Computed values

Task: estimate the GAM result for the point defect Nb_Ta in Ta2IrGa3 (P63/mmc) (on 1 of 12 sublattice sites).
Answer: density of states N(E) averaged over approximately E_F ± 0.4 eV 0.506 states/eV per atom

Q: What does OFR2 give for Ti4AlC2S (P-6m2)?
A: The density of states N(E) averaged over approximately E_F ± 0.4 eV is 0.341 states/eV per atom.

Q: What does HISS+SOC give for Mg3PdAl (Pmmn)?
A: The density of states N(E) averaged over approximately E_F ± 0.4 eV is 0.304 states/eV per atom.

Q: What does DFT-PBEsol give for the point defect Cu_Zr^0 in Zr3Co2Cu3 (P31m) (24 atoms per supercell)?
A: The density of states N(E) averaged over approximately E_F ± 0.4 eV is 0.756 states/eV per atom.

Task: estimate the DFT (r2SCAN) result for the point defect In_Mo (site 2 of 2) in ZrMo3S8 (P-6m2) (on 1 of 9 sublattice sites).
Answer: density of states N(E) averaged over approximately E_F ± 0.4 eV 0.240 states/eV per atom

Q: What does SOGGA give for Sc5TiIn6 (Immm)?
A: The density of states N(E) averaged over approximately E_F ± 0.4 eV is 0.836 states/eV per atom, the DOS spin polarization near E_F is 0.59 % and the largest atomic spin magnetic moment is 1.006 Bohr magnetons.

Task: estimate the r2SCAN+SOC result for a neutral Au-on-Zn antisite in Ba4Au3Zn (Pmm2) (32-atom cell).
Answer: density of states N(E) averaged over approximately E_F ± 0.4 eV 0.727 states/eV per atom

Task: estimate the hybrid DFT (HSE06) result for the point defect Nb_Zr in Zr2PtGa2 (P4/mbm) (on 1 of 12 sublattice sites).
Answer: density of states N(E) averaged over approximately E_F ± 0.4 eV 0.265 states/eV per atom